Computed values

Os deposited on AlAs(110) by r²SCAN => interfacial energy σ 2.00 J m⁻²
ScPd on N-terminated diamond(001) by r²SCAN => interfacial energy σ 1.19 J m⁻²
Ni3Si deposited on Si(001), with Ca segregation by r²SCAN => interfacial energy σ 0.38 J m⁻²
MgCu2 deposited on AlGaN2(10-10) by r²SCAN => interfacial energy σ 1.22 J m⁻²
Mo deposited on ZnS(001) by r²SCAN => interfacial energy σ 1.47 J m⁻²
IrO2 on 3C-SiC(110) by r²SCAN => interfacial energy σ -4.56 J m⁻²
Os on InAlAs2(001) by r²SCAN => interfacial energy σ 1.79 J m⁻²
ScNi2 deposited on BAs(110) by r²SCAN => interfacial energy σ 0.56 J m⁻²
Eu deposited on Ga2AsP(110) by r²SCAN => interfacial energy σ -2.34 J m⁻²
In deposited on InGaP2(110) by r²SCAN => interfacial energy σ 0.38 J m⁻²
ScSi deposited on Si(111) by r²SCAN => interfacial energy σ 1.04 J m⁻²
OsO2 deposited on 4H-SiC(000-1) by r²SCAN => interfacial energy σ -3.20 J m⁻²